Computed values

[DFT-PBEsol] Ga7P3As2Sb2 [P1], neutral Sb vacancy (site 1 of 2), 28-atom cell, from the pure elements: defect formation enthalpy ΔHf = 2.61 eV
[DFT-PBEsol] MgZn6Se5Te2 [R3m], neutral vacancy on the tellurium sublattice (next to 4 Zn), 42-site supercell, all Δμ = 0 relative to the elemental phases: defect formation enthalpy ΔHf = 2.66 eV
[LAK] CsRbTe [P4/nmm], neutral antisite rubidium on the cesium sublattice, 24-site supercell, all Δμ = 0 relative to the elemental phases (remark: doubtful: it includes the strain energy of another functional's geometry): defect formation enthalpy ΔHf = 0.05 eV
[DFT-HSE06] Ir2ZnGa [Fm-3m], neutral antisite iridium on the zinc sublattice, 32-site supercell, all Δμ = 0 relative to the elemental phases (remark: doubtful: it includes the strain energy of another functional's geometry): defect formation enthalpy ΔHf = 1.86 eV
[DFT-HSE06] TiNb2Sb [P42/mmc], neutral vacancy on the niobium sublattice, 32-site supercell, all Δμ = 0 relative to the elemental phases (remark: doubtful: it includes the strain energy of another functional's geometry): defect formation enthalpy ΔHf = 1.98 eV
[GAM] titanium(II) bromide [C2/m], neutral interstitial titanium, 36-atom host supercell, Ti-rich regime (remark: doubtful: it includes the strain energy of another functional's geometry): defect formation enthalpy ΔHf = 3.25 eV
[DFT-r2SCAN] Ti3TaN [Pm-3m], neutral Ti vacancy, 40-atom cell, from the pure elements: defect formation enthalpy ΔHf = 4.49 eV
[DFT (LDA)] Y8Si3Te3Se [R-3m], neutral vacancy on the tellurium sublattice, 30-site supercell, all Δμ = 0 relative to the elemental phases (remark: doubtful: it includes the strain energy of another functional's geometry): defect formation enthalpy ΔHf = 4.35 eV
[SevenNet-0 (machine-learned potential)] Ni4AuS8 [F-43m], neutral antisite nickel on the sulfur sublattice (4-fold site), 26-site supercell, all Δμ = 0 relative to the elemental phases: defect formation enthalpy ΔHf = 1.10 eV
[DFT-HSE06] V6IrAl [Pm-3], neutral vacancy on the vanadium sublattice, 32-site supercell, all Δμ = 0 relative to the elemental phases (remark: doubtful: it includes the strain energy of another functional's geometry): defect formation enthalpy ΔHf = 3.42 eV
[DFT-r2SCAN] MgY3Sc3Se8 [R-3m], neutral vacancy on the yttrium sublattice, 30-site supercell, all Δμ = 0 relative to the elemental phases: defect formation enthalpy ΔHf = 1.69 eV
[WC] Sr2RuCoO6 [C2/m], neutral vacancy on the ruthenium sublattice, 40-site supercell, all Δμ = 0 relative to the elemental phases (remark: doubtful: it includes the strain energy of another functional's geometry): defect formation enthalpy ΔHf = 3.83 eV
[DFT-PBEsol] MgCd4S3Se2 [P1], neutral antisite selenium on the sulfur sublattice (next to 1 Cd and 3 Mg), 30-site supercell, all Δμ = 0 relative to the elemental phases: defect formation enthalpy ΔHf = 0.29 eV
[DFT-HSE06] Cd4S3Se [Pm], neutral vacancy on the selenium sublattice, 32-site supercell, all Δμ = 0 relative to the elemental phases: defect formation enthalpy ΔHf = 2.93 eV
[DFT-PBEsol] Sc6GeSe2S3 [C2/m], neutral vacancy on the selenium sublattice, 36-site supercell, all Δμ = 0 relative to the elemental phases: defect formation enthalpy ΔHf = 3.63 eV
[DFT-PBEsol] Fe3AlN4 [R3m], neutral vacancy on the iron sublattice (site 1 of 3), 32-site supercell, all Δμ = 0 relative to the elemental phases: defect formation enthalpy ΔHf = 2.32 eV
[DFT-r2SCAN] TaW2Mo5 [I4/mmm], neutral vacancy on the tungsten sublattice, 32-site supercell, all Δμ = 0 relative to the elemental phases: defect formation enthalpy ΔHf = 4.06 eV
[OFR2] SrAgCuGe2 [I-4m2], neutral interstitial silver, 25-site supercell, all Δμ = 0 relative to the elemental phases (remark: doubtful: it includes the strain energy of another functional's geometry): defect formation enthalpy ΔHf = 1.45 eV
[DFT (LDA)] Zr2Te [C2/m], neutral vacancy on the tellurium sublattice (site 2 of 2), 36-atom host supercell, Zr-rich regime (remark: doubtful: it includes the strain energy of another functional's geometry): defect formation enthalpy ΔHf = 1.94 eV
[DFT-PBEsol] LaCu4In [F-43m], neutral antisite lanthanum on the copper sublattice, 24-site supercell, all Δμ = 0 relative to the elemental phases: defect formation enthalpy ΔHf = 2.35 eV
[DFT-PBEsol] Mn2Pt9Pd [P4/mmm], neutral vacancy on the palladium sublattice, 48-site supercell, all Δμ = 0 relative to the elemental phases: defect formation enthalpy ΔHf = 1.14 eV
[DFT-r2SCAN] Mo2VReTe8 [Imm2], neutral Te vacancy (site 4 of 4), 24-atom cell, from the pure elements (remark: doubtful: it includes the strain energy of another functional's geometry): defect formation enthalpy ΔHf = 1.54 eV
[DFT-PBEsol] TaSn2 [P3112], neutral O interstitial, 27-atom cell, Ta-rich: defect formation enthalpy ΔHf = -1.13 eV
[DFT (LDA)] palladium phosphide sulfide [P213], neutral vacancy on the sulfur sublattice, 24-site supercell, all Δμ = 0 relative to the elemental phases (remark: doubtful: it includes the strain energy of another functional's geometry): defect formation enthalpy ΔHf = 2.72 eV